Computed values

formula  space group  system  theory  remark  maximum zone-center phonon frequency (no LO-TO splitting) [cm^-1]
C4H3N3  Pc, no. 7  1.5 GPa  HSE06+D3(BJ)  without LO-TO splitting  3305